InSr₄P (No. 123) by DFT (r2SCAN) => magnetic moment on the indium atom -0.11 μ_B
NpKTe₂ (No. 166) by r2SCAN+rVV10 => magnetic moment on the neptunium atom 3.86 μ_B, magnetic moment on the tellurium atom -0.05 μ_B
Pd₅MgCeP₂ (No. 123) by DFT (r2SCAN) => magnetic moment on the cerium atom 0.91 μ_B
AlFeMnNb (No. 216) by DFT (r2SCAN) => magnetic moment on the niobium atom -0.68 μ_B, magnetic moment on the manganese atom 3.42 μ_B, magnetic moment on the iron atom 2.65 μ_B, magnetic moment on the aluminum atom -0.05 μ_B
ZnNi₄Co₂ (No. 12) by DFT (r2SCAN) => magnetic moment on the cobalt atom 1.95 μ_B, magnetic moment on the zinc atom -0.04 μ_B
Na2PuBr6 (Pnnm) by r2SCAN+rVV10 => magnetic moment on the plutonium atom 4.01 μ_B
PtPd₈Fe₂ (No. 71) by DFT (r2SCAN) => magnetic moment on the iron atom 3.55 μ_B, magnetic moment on the platinum atom 0.29 μ_B
Na2PbPuCl8 (P2/m) by r2SCAN+rVV10 => magnetic moment on the plutonium atom 3.88 μ_B
Ba2EuPaO6 (P21/c) by DFT (r2SCAN) => magnetic moment on the europium atom 5.95 μ_B
VCeBr₆ (No. 12) by r2SCAN+U+rVV10 => magnetic moment on the cerium atom 0.40 μ_B, magnetic moment on the vanadium atom 2.37 μ_B
Zn₆Pd₅Mn (No. 71) by DFT (r2SCAN) => magnetic moment on the manganese atom 3.93 μ_B
PtNi₈Y₃ (No. 160) by DFT (r2SCAN) => magnetic moment on the platinum atom 0.05 μ_B
ScY₂As₂ (No. 127) by DFT (r2SCAN) => magnetic moment on the yttrium atom 0.09 μ_B, magnetic moment on the scandium atom 0.21 μ_B
URb₂I₂Cl₄ (No. 139) by r2SCAN+U => magnetic moment on the uranium atom 1.86 μ_B
Fe₂WV₃ (No. 123) by DFT (r2SCAN) => magnetic moment on the tungsten atom 0.28 μ_B, magnetic moment on the iron atom 2.50 μ_B
ZnCo₃Sc₂ (No. 194) by DFT (r2SCAN) => magnetic moment on the scandium atom -0.28 μ_B, magnetic moment on the cobalt atom 1.65 μ_B
IrNa₂Br₆ (No. 162) by r2SCAN+rVV10 => magnetic moment on the iridium atom 0.49 μ_B, magnetic moment on the bromine atom 0.05 μ_B
Tl2CaUSe4 (P2/m) by r2SCAN+rVV10 => magnetic moment on the uranium atom 2.00 μ_B
Ti3Rh2Pd (P4/mmm) by DFT (r2SCAN) => magnetic moment on the rhodium atom 0.05 μ_B, magnetic moment on the palladium atom 0.06 μ_B
Rh₂Ni₃ (No. 139) by DFT (r2SCAN) => magnetic moment on the rhodium atom 0.93 μ_B
ZrYAs (No. 139) by DFT (r2SCAN) => magnetic moment on the yttrium atom 0.12 μ_B, magnetic moment on the zirconium atom 0.03 μ_B
NpCoBaO₅ (No. 15) by r2SCAN+U => magnetic moment on the cobalt atom 2.47 μ_B, magnetic moment on the neptunium atom 1.11 μ_B
FeZnAg₂O₄ (No. 10) by r2SCAN+U => magnetic moment on the iron atom 3.73 μ_B
Bi₂RuY₆ (No. 189) by r2SCAN+rVV10 => magnetic moment on the ruthenium atom 0.17 μ_B